Simulation summary

Crystal & System & Functional & Remark & Maximum F-Si-F angle [degrees] \\
\hline
gaseous Si(CH2Ph)F3⁻ & doublet, anion of: (benzyl)trifluorosilane & ωB97X-D3(BJ) & the ion is at best metastable & 104 \\
gaseous Si(iBu)F3⁻ & doublet, anion of: trifluoro(isobutyl)silane & ωB97X-D3(BJ) & the ion is at best metastable & 164 \\
gaseous Si(iPr)F3⁻ & doublet, anion of: trifluoro(isopropyl)silane & ωB97X-D3(BJ) & the ion is at best metastable & 163 \\